{"compound": "BaPd2SnSe4", "space_group": "#121", "method": "r²SCAN+rVV10", "Fermi-level DOS projected onto Ba 5d orbitals (per eV per Ba atom)": 0.019, "Fermi-level DOS projected onto Pd 4d orbitals (per eV per Pd atom)": 0.30, "Fermi-level DOS projected onto Sn 5s orbitals (per eV per Sn atom)": 0.057, "Fermi-level DOS projected onto Sn 5p orbitals (per eV per Sn atom)": 0.061, "Fermi-level DOS projected onto Se 4p orbitals (per eV per Se atom)": 0.15}
{"compound": "Ti3TaIr2", "space_group": "P4/mmm", "method": "r2SCAN", "Fermi-level DOS projected onto Ti 3d orbitals (per eV per Ti atom)": 0.57, "Fermi-level DOS projected onto Ta 5d orbitals (per eV per Ta atom)": 0.67, "Fermi-level DOS projected onto Ir 5d orbitals (per eV per Ir atom)": 0.57}
{"compound": "Pd5Si3", "space_group": "C2/c", "method": "r2SCAN", "Fermi-level DOS projected onto Pd 4d orbitals (per eV per Pd atom)": 0.17, "Fermi-level DOS projected onto Si 3p orbitals (per eV per Si atom)": 0.30}
{"compound": "BaZnInGa2", "space_group": "#44", "method": "r2SCAN", "Fermi-level DOS projected onto Ba 5d orbitals (per eV per Ba atom)": 0.43, "Fermi-level DOS projected onto Zn 3d orbitals (per eV per Zn atom)": 0.011, "Fermi-level DOS projected onto In 5s orbitals (per eV per In atom)": 0.070, "Fermi-level DOS projected onto In 5p orbitals (per eV per In atom)": 0.35, "Fermi-level DOS projected onto Ga 4s orbitals (per eV per Ga atom)": 0.050, "Fermi-level DOS projected onto Ga 4p orbitals (per eV per Ga atom)": 0.39}
{"compound": "Ag2Au3Zn7", "space_group": "#10", "method": "r2SCAN", "Fermi-level DOS projected onto Ag 4d orbitals (per eV per Ag atom)": 0.027, "Fermi-level DOS projected onto Au 5d orbitals (per eV per Au atom)": 0.055, "Fermi-level DOS projected onto Zn 3d orbitals (per eV per Zn atom)": 0.004}
{"compound": "Ba6PtAg3", "space_group": "P21/c", "method": "r2SCAN", "Fermi-level DOS projected onto Ba 5d orbitals (per eV per Ba atom)": 0.72, "Fermi-level DOS projected onto Pt 5d orbitals (per eV per Pt atom)": 0.065, "Fermi-level DOS projected onto Ag 4d orbitals (per eV per Ag atom)": 0.017}
{"compound": "ScZrAg", "space_group": "#63", "method": "r2SCAN", "Fermi-level DOS projected onto Sc 3d orbitals (per eV per Sc atom)": 1.16, "Fermi-level DOS projected onto Zr 4d orbitals (per eV per Zr atom)": 0.89, "Fermi-level DOS projected onto Ag 4d orbitals (per eV per Ag atom)": 0.076}
{"compound": "Sr2AuSn3", "space_group": "Fmmm", "method": "r2SCAN", "Fermi-level DOS projected onto Sr 4d orbitals (per eV per Sr atom)": 0.27, "Fermi-level DOS projected onto Au 5d orbitals (per eV per Au atom)": 0.046, "Fermi-level DOS projected onto Sn 5s orbitals (per eV per Sn atom)": 0.017, "Fermi-level DOS projected onto Sn 5p orbitals (per eV per Sn atom)": 0.22}
{"compound": "Ir2ZnSi", "space_group": "#225", "method": "r2SCAN", "Fermi-level DOS projected onto Ir 5d orbitals (per eV per Ir atom)": 0.42, "Fermi-level DOS projected onto Zn 3d orbitals (per eV per Zn atom)": 0.005, "Fermi-level DOS projected onto Si 3p orbitals (per eV per Si atom)": 0.15}
{"compound": "Mg3Au2", "space_group": "P-3m1", "method": "r2SCAN", "Fermi-level DOS projected onto Au 5d orbitals (per eV per Au atom)": 0.034}
{"compound": "Ni2RhSe4", "space_group": "#74", "method": "r2SCAN", "Fermi-level DOS projected onto Ni 3d orbitals (per eV per Ni atom)": 0.56, "Fermi-level DOS projected onto Rh 4d orbitals (per eV per Rh atom)": 0.39, "Fermi-level DOS projected onto Se 4p orbitals (per eV per Se atom)": 0.42}
{"compound": "HfTi4Ta3N8", "space_group": "R-3m", "method": "r2SCAN", "Fermi-level DOS projected onto Hf 5d orbitals (per eV per Hf atom)": 0.31, "Fermi-level DOS projected onto Ti 3d orbitals (per eV per Ti atom)": 0.91, "Fermi-level DOS projected onto Ta 5d orbitals (per eV per Ta atom)": 0.61, "Fermi-level DOS projected onto N 2p orbitals (per eV per N atom)": 0.12}
{"compound": "Hf2Zr3Fe2", "space_group": "#12", "method": "r2SCAN", "Fermi-level DOS projected onto Hf 5d orbitals (per eV per Hf atom)": 1.20, "Fermi-level DOS projected onto Zr 4d orbitals (per eV per Zr atom)": 0.78, "Fermi-level DOS projected onto Fe 3d orbitals (per eV per Fe atom)": 0.53}
{"compound": "Pt2CrAl", "space_group": "#123", "method": "r2SCAN", "Fermi-level DOS projected onto Pt 5d orbitals (per eV per Pt atom)": 0.21, "Fermi-level DOS projected onto Cr 3d orbitals (per eV per Cr atom)": 0.38, "Fermi-level DOS projected onto Al 3p orbitals (per eV per Al atom)": 0.12}
{"compound": "MnAu14Al", "space_group": "P4/mmm", "method": "r2SCAN", "Fermi-level DOS projected onto Mn 3d orbitals (per eV per Mn atom)": 0.28, "Fermi-level DOS projected onto Au 5d orbitals (per eV per Au atom)": 0.096, "Fermi-level DOS projected onto Al 3p orbitals (per eV per Al atom)": 0.45}
{"compound": "Ca3AgP", "space_group": "Pnma", "method": "r²SCAN+rVV10", "Fermi-level DOS projected onto Ca 3d orbitals (per eV per Ca atom)": 0.46, "Fermi-level DOS projected onto Ag 4d orbitals (per eV per Ag atom)": 0.021, "Fermi-level DOS projected onto P 3p orbitals (per eV per P atom)": 0.19}
{"compound": "Ca2AuSi", "space_group": "#11", "method": "r2SCAN", "Fermi-level DOS projected onto Ca 3d orbitals (per eV per Ca atom)": 0.34, "Fermi-level DOS projected onto Au 5d orbitals (per eV per Au atom)": 0.060, "Fermi-level DOS projected onto Si 3p orbitals (per eV per Si atom)": 0.63}
{"compound": "LaMg4In2", "space_group": "#136", "method": "r2SCAN", "Fermi-level DOS projected onto La 5d orbitals (per eV per La atom)": 1.33, "Fermi-level DOS projected onto La 4f orbitals (per eV per La atom)": 0.11, "Fermi-level DOS projected onto In 5s orbitals (per eV per In atom)": 0.045, "Fermi-level DOS projected onto In 5p orbitals (per eV per In atom)": 0.61}
{"compound": "Hf2Pd2Au2InAl", "space_group": "#115", "method": "r2SCAN", "Fermi-level DOS projected onto Hf 5d orbitals (per eV per Hf atom)": 0.80, "Fermi-level DOS projected onto Pd 4d orbitals (per eV per Pd atom)": 0.22, "Fermi-level DOS projected onto Au 5d orbitals (per eV per Au atom)": 0.12, "Fermi-level DOS projected onto In 5s orbitals (per eV per In atom)": 0.027, "Fermi-level DOS projected onto In 5p orbitals (per eV per In atom)": 0.25, "Fermi-level DOS projected onto Al 3p orbitals (per eV per Al atom)": 0.35}
{"compound": "Mg14AlSi", "space_group": "#38", "method": "r2SCAN", "Fermi-level DOS projected onto Al 3p orbitals (per eV per Al atom)": 0.33, "Fermi-level DOS projected onto Si 3p orbitals (per eV per Si atom)": 0.49}
{"compound": "Ti5Ga2As", "space_group": "Amm2", "method": "r2SCAN", "Fermi-level DOS projected onto Ti 3d orbitals (per eV per Ti atom)": 0.84, "Fermi-level DOS projected onto Ga 4s orbitals (per eV per Ga atom)": 0.003, "Fermi-level DOS projected onto Ga 4p orbitals (per eV per Ga atom)": 0.11, "Fermi-level DOS projected onto As 4s orbitals (per eV per As atom)": 0.002, "Fermi-level DOS projected onto As 4p orbitals (per eV per As atom)": 0.056}
{"compound": "CaLa2BiN", "space_group": "#123", "method": "r²SCAN+rVV10", "Fermi-level DOS projected onto Ca 3d orbitals (per eV per Ca atom)": 0.56, "Fermi-level DOS projected onto La 5d orbitals (per eV per La atom)": 1.01, "Fermi-level DOS projected onto La 4f orbitals (per eV per La atom)": 0.13, "Fermi-level DOS projected onto Bi 6s orbitals (per eV per Bi atom)": 0.019, "Fermi-level DOS projected onto Bi 6p orbitals (per eV per Bi atom)": 0.092, "Fermi-level DOS projected onto N 2p orbitals (per eV per N atom)": 0.050}
{"compound": "CsHgTe2", "space_group": "#66", "method": "r²SCAN+rVV10", "Fermi-level DOS projected onto Hg 5d orbitals (per eV per Hg atom)": 0.018, "Fermi-level DOS projected onto Te 5s orbitals (per eV per Te atom)": 0.017, "Fermi-level DOS projected onto Te 5p orbitals (per eV per Te atom)": 0.48}
{"compound": "Sc6Ru5Ir", "space_group": "#71", "method": "r2SCAN", "Fermi-level DOS projected onto Sc 3d orbitals (per eV per Sc atom)": 0.41, "Fermi-level DOS projected onto Ru 4d orbitals (per eV per Ru atom)": 0.59, "Fermi-level DOS projected onto Ir 5d orbitals (per eV per Ir atom)": 0.28}
{"compound": "La2PdAl6Si4", "space_group": "R-3m", "method": "r2SCAN", "Fermi-level DOS projected onto La 5d orbitals (per eV per La atom)": 0.50, "Fermi-level DOS projected onto La 4f orbitals (per eV per La atom)": 0.066, "Fermi-level DOS projected onto Pd 4d orbitals (per eV per Pd atom)": 0.071, "Fermi-level DOS projected onto Al 3p orbitals (per eV per Al atom)": 0.15, "Fermi-level DOS projected onto Si 3p orbitals (per eV per Si atom)": 0.14}
{"compound": "HfZrNbAu", "space_group": "#99", "method": "r2SCAN", "Fermi-level DOS projected onto Hf 5d orbitals (per eV per Hf atom)": 0.89, "Fermi-level DOS projected onto Zr 4d orbitals (per eV per Zr atom)": 0.94, "Fermi-level DOS projected onto Nb 4d orbitals (per eV per Nb atom)": 1.07, "Fermi-level DOS projected onto Au 5d orbitals (per eV per Au atom)": 0.14}
{"compound": "Nb5Al2Sb", "space_group": "#140", "method": "r2SCAN", "Fermi-level DOS projected onto Nb 4d orbitals (per eV per Nb atom)": 0.41, "Fermi-level DOS projected onto Al 3p orbitals (per eV per Al atom)": 0.056, "Fermi-level DOS projected onto Sb 5s orbitals (per eV per Sb atom)": 0.006, "Fermi-level DOS projected onto Sb 5p orbitals (per eV per Sb atom)": 0.031}
{"compound": "Sr2Pt2Al", "space_group": "#15", "method": "r2SCAN", "Fermi-level DOS projected onto Sr 4d orbitals (per eV per Sr atom)": 0.20, "Fermi-level DOS projected onto Pt 5d orbitals (per eV per Pt atom)": 0.10, "Fermi-level DOS projected onto Al 3p orbitals (per eV per Al atom)": 0.51}
{"compound": "Ag3F2", "space_group": "#139", "method": "r2SCAN", "Fermi-level DOS projected onto Ag 4d orbitals (per eV per Ag atom)": 0.023, "Fermi-level DOS projected onto F 2p orbitals (per eV per F atom)": 0.033}
{"compound": "Sc4NiZn3", "space_group": "#123", "method": "r2SCAN", "Fermi-level DOS projected onto Sc 3d orbitals (per eV per Sc atom)": 0.97, "Fermi-level DOS projected onto Ni 3d orbitals (per eV per Ni atom)": 0.42, "Fermi-level DOS projected onto Zn 3d orbitals (per eV per Zn atom)": 0.020}
{"compound": "ScZrRhZn", "space_group": "#216", "method": "r2SCAN", "Fermi-level DOS projected onto Sc 3d orbitals (per eV per Sc atom)": 0.56, "Fermi-level DOS projected onto Zr 4d orbitals (per eV per Zr atom)": 1.03, "Fermi-level DOS projected onto Rh 4d orbitals (per eV per Rh atom)": 0.37, "Fermi-level DOS projected onto Zn 3d orbitals (per eV per Zn atom)": 0.014}
{"compound": "CePdCd", "space_group": "P-62m", "method": "r2SCAN", "Fermi-level DOS projected onto Ce 5d orbitals (per eV per Ce atom)": 1.13, "Fermi-level DOS projected onto Ce 4f orbitals (per eV per Ce atom)": 0.72, "Fermi-level DOS projected onto Pd 4d orbitals (per eV per Pd atom)": 0.11, "Fermi-level DOS projected onto Cd 4d orbitals (per eV per Cd atom)": 0.009}